Simulation summary

Calculations on 4H-SiC (P6_3mc, hexagonal) with rev-vdW-DF2 yield an energy difference ΔE with respect to the R3m phase of -555.6 meV atom⁻¹.